First-principles data

Calculations on Ga2 Lu3 Ru1 Zn3 in P-62m with HSE06 yield a volume of 19 Å³/atom. Calculations on Al1 Pt2 in Pmma with r2SCAN+rVV10 yield a density of states within about 0.4 eV of the Fermi level of 0.235 states/eV per atom. Calculations on CaZrO3 in Amm2 (on the lattice of PbZrO3) with TASK yield a calculated band gap of 4.9 eV. Calculations on MgAu5Ag2 in I4/mmm (+1.5% biaxial strain in the (100) plane, other dimensions held) with EAM (force field) yield an energy relative to the unstrained cell of 6.165 meV/atom and a mean in-plane stress, positive in tension of 3.639 GPa.